zinc blende AlP (F-43m) | PBEsol | theoretical band gap Eg: 1.4 eV; vs lab value: band gap = 2.45 eV (zincblende, 298 K, indirect)
3C-SiC, -3% uniaxial strain along [001] | PBE | theoretical band gap Eg: 1.0 eV; vs lab value: unstrained SiC (3C, F-43m): band gap = 2.36 eV (approximate)
tetragonal PtS, -3% biaxial strain in the (001) plane | HSE06@PBE | theoretical band gap Eg: 1.3 eV; vs lab value: unstrained PtS (P42/mmc): optical gap = 0.8 eV (300 K, direct)
B3 ZnO, -4.5% uniaxial strain along [111] | PBE0 | theoretical band gap Eg: 3.1 eV; vs lab value: unstrained ZnO (zinc blende, F-43m): band gap = 3.27 eV